An N atom (in C9H24N3Zr; bonded to 2 C and Zr; N-C 1.44 to 1.45 Å, N-Zr 2.04 Å) of reacted Zr(NEtMe)4 (split into C9H24N3Zr (on O and Si) and C3H8N (on Si)) on dehydrated a-SiO$_{2}$ surface carrying free OH groups (1.4 per nm²) alongside strained, exposed Si atoms (coverage = 0.69/nm2) was studied in r²SCAN ΔSCF on r²SCAN+rVV10 geometries (remark: its lab check passed, but had no case like this; one small patch, and a learned potential made the glass; the surface is metastable, as it has a lower form; other products may be lower), where its binding energy E$_{b}$ of the nitrogen 1s level with respect to the vacuum level of the surface without adsorbates (calibrated to one measured line) equals 402.90 eV. A surface N atom (bonded to H and Si, and to Ga of the adsorbate; accepting an H bond from N, donating an H bond to N; level with the adsorbate-free surface's top heavy atom) beside the adsorbed product of the step N-H* + GaMe3 → N-GaMe2* + CH4 on NH$_{2}$/NH-terminated β-Si$_{3}$N$_{4}$(0001) with 6.0 NH$_{2}$ nm⁻² and 6.0 NH nm⁻² (coverage = 0.67/nm2) was studied in r²SCAN ΔSCF on r²SCAN+rVV10 geometries (remark: its lab check passed, but had no case like this; the product may have lower forms), where its binding energy E$_{b}$ of the nitrogen 1s level with respect to the vacuum level of the surface without adsorbates (calibrated to one measured line) equals 400.96 eV, its N 1s relative binding energy (substrate line set to zero) equals 0.54 eV, its initial-state contribution to the N 1s core-level shift relative to the substrate peak equals 0.45 eV and its final-state (screening) contribution to the N 1s binding energy shift from the substrate line equals 0.09 eV. An N atom (bonded to 2 C and Hf, and to Hf of the surface; one of 2 alike) of intact adsorbed Hf(NMe2)4 on bare monoclinic HfO2(-111) (coverage 0.76 per nm²) was studied in HSE06 ΔSCF on r²SCAN+rVV10 geometries (remark: its lab check passed, but had no case like this), where its binding energy E$_{b}$ of the nitrogen 1s level with respect to the vacuum level of the surface without adsorbates (calibrated to one measured line) equals 402.90 eV. Within RPBE ΔSCF on r²SCAN+rVV10 geometries, an N atom (bonded to H and 2 C, and to Mo of the surface) of intact adsorbed HNMe2 on pristine Mo(110) (coverage = 0.89/nm2) (remark: its lab check passed, but had no case like this) is found to have a N 1s core-level binding energy relative to E$_{F}$ (calibrated against one experimental peak) of 400.08 eV.